First-principles data

[DFT (PBEsol)] HfZr3Co4Pt4In4 (space group P-43m), spins up-up-down-down: magnetic moment = 0.00 μ_B/atom
[HISS] Fe4CoNi15 (space group P4/mmm, #123), uniaxial strain ∥ [110]: -3%, transverse dimensions constant: magnetic moment = 1.38 μ_B/atom
[MS-PBEl] Al2CoSn (space group P6_3/mmc, #194), constrained to the Mg2CoSn lattice: magnetic moment = 0.25 μ_B/atom
[DFT (r2SCAN)] FeMnPtPd2Ni3 (space group Pm, #6), 3 GPa: magnetic moment = 1.25 μ_B/atom
[hybrid DFT (HSE06)] LaRh2O6 (space group P-31m), +2.4% biaxial strain in the (10-10) plane, other dimensions held: magnetic moment = 0.33 μ_B/atom
[DFT (PBEsol)] MoCo5Pt6 (space group Immm, #71), 6 GPa: magnetic moment = 0.73 μ_B/atom
[hybrid DFT (HSE06)] PtNi6Cu (space group P4/mmm, #123): magnetic moment = 0.73 μ_B/atom
[DFT (r2SCAN)] Mg6MnAs2 (space group P-62m, #189), ordering with P-62m symmetry, 42% of pairs unlike (remark: not the ground state): magnetic moment = 0.42 μ_B/atom
[M06-SX] Gd2MoO6 (space group I-42m, #121): magnetic moment = 1.56 μ_B/atom
[DFT (PBEsol)] SrVF6 (space group C2/m, #12), constrained to the SrMoF6 lattice: magnetic moment = 0.12 μ_B/atom
[DFT (PBEsol)] VAu4 (space group C2/m, #12), biaxially strained by -0.8% in the (001) plane: magnetic moment = 0.00 μ_B/atom; vs expt.: unstrained VAu4 (I4/m): saturation moment per atom = 0.2 μB (0 K, approximate value, ordered alloy)
[DFT (r2SCAN)] SrCu3Ge4O12 (space group Im-3, #204), constrained to the SrCu3Sn4O12 lattice: magnetic moment = 0.15 μ_B/atom
[WC] MnIr2Zn (space group Fm-3m) (remark: not the ground state): magnetic moment = 0.77 μ_B/atom
[DFT (PBEsol)] SrInVF6 (space group P312, #149): magnetic moment = 0.22 μ_B/atom
[MS-PBEl] PuCo2Si2 (space group Fmmm, #69) (remark: doubtful): magnetic moment = 1.01 μ_B/atom
[DFT (r2SCAN)] NbCu3 (space group Pm-3m, #221) (remark: doubtful): magnetic moment = 0.58 μ_B/atom
[optB86b-vdW+SOC] L12 PtNi3 (space group Pm-3m): magnetic moment = 0.53 μ_B/atom; vs expt.: saturation moment per atom = 0.38 μB (Cu3Au type (L1_2), ordered, annealed, ordered; extrapolated to 0 K)
[DFT (PBEsol)] InGaTi5Sb7 (space group R3m, #160): magnetic moment = 0.11 μ_B/atom
[DFT (PBEsol)] CrCo8 (space group I4/mmm) (remark: doubtful): magnetic moment = 0.96 μ_B/atom
[r2SCAN+SOC] RuCo (space group Pmma, #51): magnetic moment = 0.75 μ_B/atom
[hybrid DFT (HSE06)] AgMnInTe3 (space group Cm, #8), magnetic configuration: parallel: magnetic moment = 0.83 μ_B/atom
[SOGGA] TaCo (space group Pm-3m, #221), biaxially strained by -1% in the (001) plane (remark: not the ground state): magnetic moment = 0.69 μ_B/atom
[DFT (PBEsol)] Mo2Co5Ni (space group Amm2): magnetic moment = 0.11 μ_B/atom
[DFT (PBEsol)] ZrMnIr (space group Imma, #74): magnetic moment = 0.00 μ_B/atom